Computed values

Formula  Symmetry  System  Theory  Remark  Result
orthorhombic titanium tantalum boride (TiTa2B4)  Immm  -  HSEsol  -  density of states within about 0.2 eV of the Fermi energy 0.144 states/eV per atom
trigonal Mn3Mg3Se4Te2  P3m1  (0001) biaxial strain, ε = +3%  v2-sregTM  not the ground state  magnetic moment 1.25 μ_B/atom
rhombohedral aluminum vanadium chloride (AlVCl6)  R-3  -  SCAN  -  magnetic moment 0.25 μ_B/atom
tetragonal RuPt intermetallic  P4/mmm  -  PBEsol+SOC  -  lowest zone-centre optic mode frequency (negative when imaginary) 162.1 cm-1